Computed values

1. am-InGaZnO$_4$, O atom (bonded to 1 In, 1 Ga and 1 Zn; to 1 In, 1 Ga and 2 Zn without the defect; 2.64 Å from the defect) at an O vacancy (charge 0; the missing O was bonded to 1 In, 1 Ga and 1 Zn; nearest metals Zn at 1.6 Å, Ga at 1.9 Å, In at 1.9 Å, Ga at 2.6 Å and Ga at 3.0 Å): HSE06 on r²SCAN geometries (remark: such values missed their lab check; a learned potential made the glass; the sign means little, as η is near 1) C_Q(¹⁷O) 3.38 MHz
2. amorphous 5:1:6 indium-gallium-zinc oxide, O atom (bonded to 2 In and 1 Zn at 1.94 to 2.03 Å), quenched sample no. 4, free of defects: r2SCAN meta-GGA (remark: such values missed their lab check; a learned potential made the glass) C_Q(¹⁷O) 5.15 MHz, η (EFG) 0.48
3. amorphous In-Zn oxide (In:Zn = 5:1), O atom (neighbours In at 2.08 Å (which has 5 O), In at 2.21 Å (6 O), In at 2.28 Å (6 O), In at 2.61 Å (5 O); 3.07 Å from the defect) at an O vacancy holding one H (charge +1; as H on metal; the missing O was bonded to 3 In; nearest metals In at 2.1 Å, In at 2.3 Å, In at 2.5 Å, In at 3.1 Å and In at 3.2 Å): HSE06 on r²SCAN geometries (remark: such values missed their lab check; a learned potential made the glass) C_Q(¹⁷O) -1.76 MHz, η (EFG) 0.72
4. amorphous In-Ga-O with In:Ga = 3:1, O atom (bonded to 4 In; 3.86 Å from the defect) at interstitial H (charge -1; as a hydroxyl; nearest metals In at 2.6 Å, In at 2.6 Å, In at 2.6 Å, In at 2.8 Å and In at 3.1 Å): LAK on r²SCAN geometries (remark: such values missed their lab check; a learned potential made the glass; it may ionize in a larger cell; metals trap two of the electrons, and in HSE06 such forms are almost never as stable as charge +1; includes a lasting rearrangement of the glass) C_Q(¹⁷O) 1.55 MHz
5. amorphous 2:1:1 indium-gallium-zinc oxide, O atom (bonded to 3 In and 1 Zn; 2.79 Å from the defect) at interstitial H (charge -1; as H on metal; nearest metals In at 1.8 Å, Zn at 1.9 Å, Zn at 1.9 Å, Zn at 2.3 Å and Ga at 3.2 Å): LAK on r²SCAN geometries (remark: such values missed their lab check; a learned potential made the glass; usually not the lowest form at this charge) C_Q(¹⁷O) 3.49 MHz
6. amorphous In-Ga-Zn oxide (In:Ga:Zn = 3:2:1), O atom (bonded to 1 In, 1 Ga and 1 Zn; 2.91 Å from the defect) at an O vacancy (charge +2; the missing O was bonded to 2 In and 1 Zn; nearest metals In at 2.3 Å, In at 2.6 Å, Zn at 2.8 Å, Ga at 2.9 Å and Ga at 3.4 Å): r2SCAN meta-GGA (remark: such values missed their lab check; a learned potential made the glass) C_Q(¹⁷O) 4.85 MHz, η (EFG) 0.11
7. amorphous In-Zn-O with In:Zn = 1:3, O atom (bonded to 2 In and 2 Zn; to 3 In and 2 Zn without the defect; 2.83 Å from the defect) at an O vacancy holding one H (charge +1; as H on metal; the missing O was bonded to 1 In and 3 Zn; nearest metals Zn at 2.0 Å, Zn at 2.0 Å, In at 2.4 Å, Zn at 2.4 Å and Zn at 3.2 Å): r2SCAN meta-GGA (remark: such values missed their lab check; a learned potential made the glass) C_Q(¹⁷O) 1.56 MHz, η (EFG) 0.41
8. amorphous In-Ga-Zn oxide (In:Ga:Zn = 1:2:1), O atom (bonded to 1 In, 1 Ga and 2 Zn at 1.88 to 2.39 Å), defect-free, quenched sample 2: HSE06 on r²SCAN geometries (remark: such values missed their lab check; a learned potential made the glass; the sign means little, as η is near 1) C_Q(¹⁷O) -2.28 MHz
9. amorphous 1:4:1 indium-gallium-zinc oxide, O atom (bonded to 2 Ga and 1 Zn; 3.28 Å from the defect) at interstitial H (charge -1; as a hydroxyl; nearest metals Ga at 2.4 Å, In at 2.4 Å, Ga at 2.6 Å, Ga at 2.7 Å and Ga at 3.3 Å): LAK on r²SCAN geometries (remark: such values missed their lab check; a learned potential made the glass; metals trap two of the electrons, and in HSE06 such forms are almost never as stable as charge +1; includes a lasting rearrangement of the glass; the sign means little, as η is near 1) C_Q(¹⁷O) 3.22 MHz
10. amorphous 1:3:2 indium-gallium-zinc oxide, O atom (bonded to 1 In, 1 Ga and 1 Zn; 3.69 Å from the defect) at an O vacancy (charge +2; the missing O was bonded to 1 In, 1 Ga and 1 Zn; nearest metals In at 2.4 Å, Zn at 2.4 Å, Ga at 3.2 Å, Ga at 3.3 Å and In at 3.4 Å): r2SCAN meta-GGA (remark: such values missed their lab check; a learned potential made the glass; includes a lasting rearrangement of the glass) C_Q(¹⁷O) 5.50 MHz, η (EFG) 0.46
11. amorphous In-Ga-Zn oxide (In:Ga:Zn = 4:2:3), O atom (bonded to 2 In and 1 Zn; to 3 In without the defect; 1.58 Å from the defect) at interstitial H (charge -1; as a hydroxyl; nearest metals In at 2.6 Å, In at 2.7 Å, In at 2.8 Å, In at 2.8 Å and Zn at 3.1 Å): HSE06 on r²SCAN geometries (remark: such values missed their lab check; a learned potential made the glass; it may ionize in a larger cell; metals trap two of the electrons, and in HSE06 such forms are almost never as stable as charge +1; includes a lasting rearrangement of the glass) C_Q(¹⁷O) 3.14 MHz
12. amorphous In-Ga-Zn oxide (In:Ga:Zn = 1:1:4), O atom (bonded to 4 Zn at 1.86 to 2.36 Å), defect-free, quenched sample 2: r²SCAN with semicore states (remark: such values missed their lab check; a learned potential made the glass) C_Q(¹⁷O) -2.35 MHz
13. amorphous 10:1:1 indium-gallium-zinc oxide, O atom (bonded to 4 In; 3.84 Å from the defect) at an O vacancy (charge +2; the missing O was bonded to 2 In and 1 Zn; nearest metals In at 2.1 Å, Zn at 2.2 Å, In at 2.6 Å, In at 3.3 Å and In at 3.4 Å): HSE06 on r²SCAN geometries (remark: such values missed their lab check; a learned potential made the glass) C_Q(¹⁷O) 2.22 MHz
14. amorphous 2:2:1 indium-gallium-zinc oxide, O atom (bonded to 1 In and 2 Ga at 1.81 to 2.07 Å), quenched sample no. 1, free of defects: r²SCAN with semicore states (remark: such values missed their lab check; a learned potential made the glass) C_Q(¹⁷O) 5.69 MHz
15. amorphous 3:1:2 indium-gallium-zinc oxide, O atom (bonded to 1 In and 2 Ga; 2.86 Å from the defect) at an O vacancy holding one H (charge +1; as H on metal; the missing O was bonded to 1 In, 1 Ga and 2 Zn; nearest metals Zn at 2.0 Å, Zn at 2.0 Å, In at 2.5 Å, Ga at 2.9 Å and Ga at 3.2 Å): r2SCAN meta-GGA (remark: such values missed their lab check; a learned potential made the glass) C_Q(¹⁷O) 4.96 MHz, η (EFG) 0.60
16. am-Ga$_2$O$_3$, O atom (bonded to 3 Ga; 3.26 Å from the defect) at interstitial H (charge -1; as a hydroxyl; nearest metals Ga at 2.6 Å, Ga at 2.6 Å, Ga at 2.8 Å, Ga at 2.9 Å and Ga at 3.1 Å): LAK on r²SCAN geometries (remark: such values missed their lab check; a learned potential made the glass; metals trap two of the electrons, and in HSE06 such forms are almost never as stable as charge +1; includes a lasting rearrangement of the glass) C_Q(¹⁷O) 4.61 MHz
17. amorphous In-Ga oxide (In:Ga = 1:5), O atom (bonded to 2 In and 2 Ga; to 1 In and 2 Ga without the defect; 3.86 Å from the defect) at an O vacancy holding one H (charge +1; as H on metal; the missing O was bonded to 3 Ga; nearest metals Ga at 2.0 Å, Ga at 2.2 Å, Ga at 2.7 Å, Ga at 3.0 Å and Ga at 3.3 Å): HSE06 on r²SCAN geometries (remark: such values missed their lab check; a learned potential made the glass; includes a lasting rearrangement of the glass; the sign means little, as η is near 1) C_Q(¹⁷O) 2.07 MHz
18. amorphous In-Ga-O with In:Ga = 2:1, O atom (bonded to 3 In and 1 Ga; 3.85 Å from the defect) at interstitial H (charge -1; as H on metal; nearest metals In at 1.8 Å, In at 2.2 Å, In at 2.5 Å, In at 3.0 Å and In at 3.2 Å): HSE06 on r²SCAN geometries (remark: such values missed their lab check; a learned potential made the glass; usually not the lowest form at this charge; includes a lasting rearrangement of the glass) C_Q(¹⁷O) -1.20 MHz
19. amorphous 3:1:1 indium-gallium-zinc oxide, O atom (bonded to 2 In and 1 Ga; 2.99 Å from the defect) at interstitial H (charge -1; as H on metal; nearest metals Ga at 1.6 Å, Ga at 2.1 Å, Ga at 3.1 Å, In at 3.2 Å and In at 3.2 Å): r2SCAN meta-GGA (remark: such values missed their lab check; a learned potential made the glass; usually not the lowest form at this charge) C_Q(¹⁷O) 5.49 MHz, η (EFG) 0.41
20. amorphous 4:1:1 indium-gallium-zinc oxide, O atom (bonded to 2 In and 2 Ga; 3.69 Å from the defect) at an O vacancy (charge 0; the missing O was bonded to 3 In and 1 Zn; nearest metals In at 1.7 Å, In at 2.1 Å, Zn at 2.3 Å, In at 2.4 Å and Zn at 3.3 Å): r2SCAN meta-GGA (remark: such values missed their lab check; a learned potential made the glass; it may ionize in a larger cell) C_Q(¹⁷O) 3.73 MHz, η (EFG) 0.20
21. amorphous 1:1:2 indium-gallium-zinc oxide, O atom (bonded to 1 Ga and 3 Zn at 1.90 to 2.04 Å), quenched sample no. 4, free of defects: r²SCAN with semicore states (remark: such values missed their lab check; a learned potential made the glass) C_Q(¹⁷O) -3.20 MHz
22. amorphous In-Ga-O with In:Ga = 1:1, O atom (bonded to 1 In and 2 Ga; 3.16 Å from the defect) at an O vacancy (charge 0; the missing O was bonded to 2 In and 1 Ga; nearest metals In at 1.8 Å, In at 2.3 Å, Ga at 3.0 Å, Ga at 3.1 Å and Ga at 3.3 Å): LAK on r²SCAN geometries (remark: such values missed their lab check; a learned potential made the glass) C_Q(¹⁷O) 5.73 MHz
23. amorphous Ga-Zn oxide (Ga:Zn = 2:1), O atom (bonded to 3 Zn at 1.81 to 1.91 Å), defect-free, quenched sample 2: r²SCAN with semicore states (remark: such values missed their lab check; a learned potential made the glass) C_Q(¹⁷O) 5.23 MHz
24. amorphous In-Zn-O with In:Zn = 2:1, O atom (bonded to 4 In; 2.60 Å from the defect) at an O vacancy holding one H (charge +1; as H on metal; the missing O was bonded to 3 In and 1 Zn; nearest metals Zn at 2.2 Å, In at 2.2 Å, In at 2.3 Å, In at 2.3 Å and Zn at 3.4 Å): r2SCAN meta-GGA (remark: such values missed their lab check; a learned potential made the glass) C_Q(¹⁷O) 3.41 MHz, η (EFG) 0.52